First-principles data

PET-OMAD-S (machine-learned potential) predicts that orthorhombic ordered W0.5Mo0.5O3 (space group Cmm2, No. 35) has an average volume per atom of 14.0 Å³/atom.
r²SCAN gives cubic ordered Sn0.25Si0.75C (space group P-43m, No. 215) an average volume per atom of 11.6 Å³/atom.